{"formula": "Al3 Br2 Hg3 I1 S3", "sg": "P31m", "xc": "PBEsol", "remark": "doubtful: the cell and its end members may not have kept one structure", "excess enthalpy over a mechanical mixture of P3m1 HgAlSBr and P3m1 HgAlSI [meV atom⁻¹]": -12.73}